IrNi [Pm-3m, No. 221] was studied in PBEsol+DMFT, where its theoretical bandgap equals 0.00 eV.